{"compound": "PbFCl-type BaFI", "method": "GGA-PBEsol", "E_form [eV atom⁻¹]": -3.02}
{"compound": "monoclinic H₄MgCdO₄", "space_group": "C2/m", "method": "PBE+D3(BJ)", "total (electronic + ionic) dielectric constant": 8.8}